Simulation summary

| crystal | system | method | remark | thermodynamic charge-state transition energy (+1/-1) measured from the valence band top of amorphous Al2O3 [eV] |
|---|---|---|---|---|
| an O vacancy with added Cl near the interface of amorphous Al2O3 on amorphous SiO2 | 1.2 Å into the amorphous Al2O3 from interface 1 | TASK | one site in one model; includes a wider rearrangement of the stack; the same calculation in HSE06 missed its lab check | 4.06 |